First-principles data

Formula	Symmetry	Case	Method	Remark	A_dip(⁴⁷Ti) (A∥ = A_iso + 2A_dip) [MHz]
4H-SiC	No. 186	Ti_Si–F_i complex, 4H polytype, charge 0, spin 1/2, on the quasi-cubic site of Si, about Cs symmetry, nucleus: Ti with 1 F at 1.87 Å, 4 C at 1.99 to 2.20 Å and 3 Si at 2.53 to 2.58 Å, part of the defect and with the most spin	PBEsol on HSE06 geometries	transition-metal guests' couplings missed their lab check; this charge is never the stable one; the orbital term is left out, and may be large	7.38
ferroelectric orthorhombic HfO2	-	Ti_Hf–H_i complex, charge +2, spin 1/2, about C1 symmetry, nucleus: Ti with 7 O at 1.89 to 2.43 Å and 1 H at 2.33 Å, part of the defect, 2.07 Å from the atom with the most spin	r2SCAN on HSE06 geometries	transition-metal guests' couplings missed their lab check; the electron may be partly the host's own; the orbital term is left out, and may be large; in a test radical the isotropic part was over 25% off the all-electron value	0.19
HfSiO4	I41/amd	P on Si's site next to Ti on Hf's site, charge 0, spin 1/2, about C2v symmetry, nucleus: Ti with 8 O at 2.08 to 2.63 Å, part of the defect and with the most spin	r2SCAN on HSE06 geometries	transition-metal guests' couplings missed their lab check; the orbital term is left out, and may be large; in a test radical the isotropic part was over 25% off the all-electron value	17.7
AlN	-	Ti_Al–Zn_Al complex, charge -1, spin 1/2, about Cs symmetry, nucleus: Ti with 4 N at 1.90 to 2.10 Å, part of the defect and with the most spin	DFT-HSE06	transition-metal guests' couplings missed their lab check; the orbital term is left out, and may be large	16.0
tetragonal SrTiO3	-	point defect Re_Ti, charge 0, spin 3/2, about C4h symmetry, nucleus: Ti with 6 O at 1.93 to 1.96 Å, 3.92 Å from the atom with the most spin, mean of 6 alike	r2SCAN on HSE06 geometries	hardly checked against measurements for such a metal; some of the distortion may be the host's own; the orbital term is left out, and may be large; in a test radical the isotropic part was over 25% off the all-electron value	-0.18
rutile TiO2	-	Mg_Ti–V_O complex, charge -1, spin 1/2, about C1 symmetry, nucleus: Ti with 6 O at 1.92 to 2.00 Å, 3.58 Å from the atom with the most spin, mean of 2 alike	PBEsol on HSE06 geometries	hardly checked against measurements for such a metal; the orbital term is left out, and may be large	-0.34